DFT results

Task: estimate the HISS + transition-state theory with r2SCAN prefactors result for interstitial H in amorphous In-Ga-Zn oxide (In:Ga:Zn = 10:1:1) (mean over sites) (remark: a learned potential made the glass; not checked against measurements; in r2SCAN it would probably ionise first at some sites).
Answer: common logarithm of the jump frequency in s⁻¹ for the lowest-barrier H migration step among metal cations, charge state -1, at 100 °C 0.9, common logarithm of the jump frequency in s⁻¹ for the lowest-barrier H migration step among metal cations, charge state -1, at 250 °C 4.4 and common logarithm of the jump frequency in s⁻¹ for the lowest-barrier H migration step among metal cations, charge state -1, at 400 °C 6.4

Q: What does r2SCAN+rVV10 give for Mo(CO)6 adsorbed on a full inhibitor layer of aniline (bound by aniline → C6H6N* + ½ H2; 2.6 per nm²) on clean Mo(110) (1.54 nm² periodic slab model)?
A: The minimum O(molecule)–H(inhibitor) distance is 2.33 angstrom, the z-position of the precursor Mo relative to the top heavy atom of the undisturbed layer is 4.3 angstrom and the net Bader charge of the adsorbed molecule is -0.05 e.

Q: What does DFT-r2SCAN give for a symmetric Σ7 (321)[-111] tilt grain boundary in RuAl (CsCl structure) decorated with Si on Al sites (1.0 solute atoms/nm²)?
A: The minimum Si–Ru separation is 2.36 angstrom, the minimum Si–Al separation is 2.70 angstrom, the q_Bader(Si solute) is 0.72 e and the GB expansion along the plane normal, referenced to the clean GB is -0.02 angstrom.

Q: What does DFT-HSE06 give for an interstitial aluminum atom (Al_i) in tetragonal HfSiO4 (I41/amd) (chemical potentials referenced to the elemental phases) (remark: a lower state may be missing; the guest may have taken a host atom's site; not checked against measurements)?
A: The formation energy E_f of the defect with charge -1 for a Fermi level at the top of the valence band is 11.31 eV and the formation energy E_f of the defect with charge -3 for a Fermi level at the top of the valence band is 24.51 eV.

Task: estimate the ωB97M-V/SMD//B3LYP-D4 result for Si-Si bond oxidation by H2O2 in water (silicon cluster model Si(SiH3)3-SiH3) (explicit solvation by 3 extra waters, 1 molar etchant, oxidation in more than one elementary step) (remark: this method missed its lab check).
Answer: Eel(reactant complex) − Eel(separated reactants) -20.7 kJ/mol, electronic energy change from the isolated reactants to the first TS (silicon–oxygen bond formation and 2 hydrogen transfers) 49.3 kJ/mol, electronic energy of the intermediate relative to the separated reactants (with the bond whole) 47.7 kJ/mol, electronic energy of the second transition state relative to the separated reactants (Si-O forms, Si-Si breaks, O-O breaks and H transfer) 70.2 kJ/mol and product complex (PC) electronic energy relative to infinitely separated reactants -496.7 kJ/mol

Task: estimate the transition-state theory on r2SCAN+rVV10 result for the reaction C6H15O3Si* + H2 → Si(nPr)(OMe)3 + H* at a full inhibitor layer of trimethoxy(propyl)silane (bound by Si(nPr)(OMe)3 → SiC6H15O3* + ½ H2; 1.9 per nm²) on clean Ru(0001) (surface cell area 1.57 nm², p = 10 Pa) (remark: this method missed its lab check on layers' densities and losses; a barrierless path may exist; a higher saddle may lie on the way; the adsorbed molecule has a nearly broken bond; the loss may only thin the layer; the reference surface relaxed to a lower form).
Answer: log10 of the net rate per site in s⁻¹ at 150 °C, ignoring competing reactions 1.1, log10 of the net rate per site in s⁻¹ at 250 °C, ignoring competing reactions 4.2, log10 of the net rate per site in s⁻¹ at 350 °C, ignoring competing reactions 4.9 and log10 of the net rate per site in s⁻¹ at 450 °C, ignoring competing reactions 4.9

Q: What does r2SCAN with semicore states give for an O atom (bonded to 1 In, 1 Ga and 1 Zn at 1.88 to 2.13 Å) in amorphous InGaZnO4 cooled from the melt at 270 K/ps (quenched structure 8, no defects) (remark: such values missed their lab check; a learned potential made the glass)?
A: The ¹⁷O quadrupolar coupling constant C_Q is 4.47 MHz.

Task: estimate the scalar-relativistic CCSD(T) result for an isolated pair of neutral Te and Tl atoms (lowest electronic state found, head-on collision, by centre-of-mass energy) (remark: not checked against measurements; lacks spin-orbit coupling, which matters here).
Answer: apsis of the collision at 1 eV 2.093 angstrom, apsis of the collision at 3 eV 1.996 angstrom, apsis of the collision at 10 eV 1.807 angstrom, apsis of the collision at 30 eV 1.574 angstrom and apsis of the collision at 100 eV 1.294 angstrom

Q: What does DFT-r2SCAN give for a Ga atom (bonded to 4 O; 3.59 Å from the defect) at interstitial H (charge +1; as a hydroxyl; nearest metals Ga at 2.3 Å, Zn at 2.4 Å, Ga at 3.3 Å, Zn at 3.3 Å and Zn at 3.4 Å) in amorphous indium gallium zinc oxide with an atomic ratio of In:Ga:Zn = 1:3:2 (remark: not checked against measurements; a learned potential made the glass; without the cell's charged background, about 0.2 eV higher per unit of positive charge; with the core hole its sign may differ)?
A: The Ga 1s binding energy shift in the initial-state approximation, relative to the Ga mean in the pristine film is -0.09 eV and the Ga 1s binding energy shift without final-state effects, relative to the same atom in the absence of the defect is -0.04 eV.

Task: estimate the HSE06-D3(BJ)//r2SCAN+rVV10 result for the reaction In* + 3 F* + 2 CH4(g) → In vacancy + InF(CH3)2(g) + 2 HF(g) at a top In atom (originally bonded to 3 O and 3 F) on fluorinated In2O3(111) surface of the bixbyite phase at a F coverage of 3.4 nm⁻² (in-plane supercell area: 1.78 nm2) (remark: r2SCAN+rVV10 missed its lab check on which materials etch).
Answer: net reaction energy per atom removed 7.26 eV

Task: estimate the r2SCAN+rVV10 result for one Re atom on suspended graphene with a H-saturated double vacancy, each of its 4 edge atoms bearing one H (at the minimum-energy position) (remark: a lower state that displaces an atom of the sheet isn't counted).
Answer: distance from the sheet's mid-plane 0.65 angstrom, Bader charge of Re 1.07 e, atomic moment of rhenium by Hirshfeld analysis 1.00 μB, spin moment of the whole cell (N↑ − N↓) 1 μB, shortest Re–H interatomic distance 1.79 angstrom and shortest Re–C interatomic distance 2.09 angstrom

Task: estimate the RPBE on r2SCAN+rVV10 geometries result for a short-circuited Al(111)/HfO2(111)/Al(111) capacitor with the film in the ferroelectric Pca2_1 phase (6-cation-layer monodomain film, abrupt interfaces, face-centered cubic aluminum strained to match, cubic fluorite as the polarization reference) (remark: the same calculation in r2SCAN+rVV10 missed its lab check; includes any change in the interface's bonding).
Answer: ferroelectric modulation of the electron barrier height (polarisation away from minus towards the electrode) -0.15 eV

Q: What does harmonic transition-state theory on optB88-vdW//rev-vdW-DF2 give for the reaction SiO* → O* + Si* on Si-terminated TaSi2(10-12) (remark: the same calculation in rev-vdW-DF2 missed its lab check on barriers)?
A: The log10 k_fwd (s⁻¹) at 200 °C is 8.8, the log10 k_fwd (s⁻¹) at 300 °C is 9.5, the log10 k_fwd (s⁻¹) at 400 °C is 10.0 and the log10 of the reactive sticking probability at 300 °C is 0.0.

Task: estimate the ωB97M(2) with measured sublimation enthalpies result for the reaction Ir(EtCp)(chd)(g) + 29/2 O2(g) → Ir(s) + 13 CO2(g) + 11/2 H2(g) + 3 H2O(g) (chd: 1,3-cyclohexadiene) (remark: the same calculation in ωB97M-V missed its lab check).
Answer: 298 K reaction enthalpy -60.65 eV

Task: estimate the scalar-relativistic PBE0 result for a single gas-phase pair of neutral Ti and Sr atoms (lowest-lying state found, central collision (b = 0), energy in the centre-of-mass frame) (remark: not checked against measurements).
Answer: apsis of the collision at 1000 eV 0.566 angstrom and apsis of the collision at 3000 eV 0.389 angstrom

Q: What does PBEsol (partly with r2SCAN force constants) + T-matrix and Boltzmann transport give for indium incorporated on the zinc sublattice (In_Zn) in B4 ZnO (charge state +1, free-carrier scattering neglected, defect concentration 1 × 10²⁰ cm⁻³) (remark: the same calculation in r2SCAN missed its lab check on dopants that give free carriers; the defect's scattering is probably a little low; the longest shear waves are probably too slow)?
A: The avg. phonon-defect scattering rate (ΔIFC only, f = 0.5 THz) is 0.010 ns⁻¹ and the avg. phonon-defect scattering rate (ΔIFC only, f = 1 THz) is 0.15 ns⁻¹.

Q: What does PBEsol ΔSCF on HSE06 geometries give for a Si atom (bonded to 2 O at 1.62 to 1.65 Å and 2 Si at 2.34 to 2.38 Å; 2.3 Å into the Si from the interface) in a stack of SiO2-covered Si(001) (model #4) (remark: atoms' shifts narrowly missed their lab check; one small model of the interface; the frozen core made Si's shifts 12% too large in test molecules)?
A: The Si 2p core-electron binding energy shift (ΔCEBE), with the average inside the silicon set to zero is 1.53 eV, the ΔEB(Si 2p, initial state) relative to the Si interior mean is 0.89 eV and the final-state contribution to the Si 2p core-level shift relative to the mean line inside the silicon is 0.64 eV.

Task: estimate the ωB97X-D3(BJ) result for gaseous HNC⁺ (doublet, cation of: hydrogen isocyanide).
Answer: harmonic vibrational frequency of mode 1 of 4 (ascending order) 648 cm⁻¹, harmonic vibrational frequency of mode 2 of 4 (ascending order) 648 cm⁻¹, harmonic vibrational frequency of mode 3 of 4 (ascending order) 2348 cm⁻¹ and harmonic vibrational frequency of mode 4 of 4 (ascending order) 3573 cm⁻¹

Task: estimate the a collision-limit estimate on CCSD(T)//PBE0-D3(BJ) with Lindemann falloff result for the gas-phase reaction BH2N(C(CH3)(NCH3))(CH3) → BH2N(C(CH3)(N))(CH3) + CH3 (remark: not checked against measurements).
Answer: log10 of the upper limit to the rate constant in s⁻¹ at 300 °C in 100 Pa of N2 -9.9

Q: What does rev-vdW-DF2//r2SCAN+rVV10 give for the reaction C3H9Si* + H2O → C3H10OSi + H* at a full inhibitor layer of (dimethylamino)trimethylsilane (bound by SiMe3(NMe2) + H* → SiC3H9* + C2H7N; 2.7 per nm²) on amorphous MoO3 with an OH density of 4.1 nm⁻², as a model of native Mo oxide (1.46 nm² periodic slab model) (remark: r2SCAN+rVV10 missed its lab check on layers' densities and losses; one patch of a glass that a learned potential made)?
A: The reaction energy to the adsorbed products, relative to the separated reactants is -0.32 eV, the reaction energy from the separated reactants to the separated products is 0.35 eV and the energy of desorption of the volatile product is 0.67 eV.

Task: estimate the a mean-field microkinetic model on r2SCAN+rVV10//rev-vdW-DF2 (worse than guessing on published processes) result for Rh thermal ALD on Rh(111) with CpRh(cod) as precursor and N2O as co-reactant (doses: 10 Pa for 2 s then 100 Pa for 10 s, with 5 s purges, cod: 1,5-cyclooctadiene) (remark: this model missed its lab check; the model has no sink for the precursor's carbon, so any that stays limits growth; the slab's lower magnetic state isn't used).
Answer: ALD window start temperature (temperature scan 50 to 400 °C) 325 °C

Q: What does HSE06 (relaxed in HSE06) give for interstitial hydrogen in amorphous indium gallium zinc oxide (In:Ga:Zn = 3:1:1) (sample #4 (168 atoms), Fermi level at the CBM, relative to ½H2) (remark: a learned potential made the glass; the activation energy is too high, to judge by measurements)?
A: The E_form,min + E_mig (long-range), charge +1 is -0.06 eV.

Task: estimate the ωB97X-D3(BJ) result for gaseous Sn(tBu) (name: (tert-butyl)tin).
Answer: Hirshfeld charge of the tin atom 0.15 e, q_Hirshfeld(tBu) -0.15 e, Hirshfeld spin population ρ_spin(Sn) 0.91 and Hirshfeld spin population on the tert-butyl ligand 0.09

Task: estimate the HSE06 ΔSCF on r2SCAN+rVV10 geometries result for a C atom (in C6H18HfN3; bonded to 3 H and N; one of 6 alike) of the adsorbed product of the step Hf(NMe2)4 → Hf(NMe2)3* + NMe2* on bare m-HfO2(-111) surface (adsorption density 0.76 nm⁻²) (remark: not checked against measurements; the product may have lower forms).
Answer: C 1s core-electron binding energy shift (ΔCEBE) relative to C coordinated by 3 H and one N in the free TDMAH molecule -0.01 eV